H adatom on the Ru(0001) surface with an initial O areal density of 7.9 nm⁻², 1.02 nm² cell | r2SCAN+rVV10//rev-vdW-DF2 (remark: the same calculation in rev-vdW-DF2 missed its lab check on clean surfaces) | formation energy E_f with respect to gaseous H₂ -0.29 eV | E_ads − E_ads(clean surface), positive if weaker 0.44 eV